C10H10AgN2S8 [P-1, no. 2]; HISS+SOC (remark: doubtful: the result may owe much to the strain of another method's geometry); computed VBM–CBM gap 0.00 eV
TiBr2I2 [Cmmm, no. 65], applied [001]–[100] shear of +1.8%; r²SCAN+D3(BJ); computed VBM–CBM gap 0.46 eV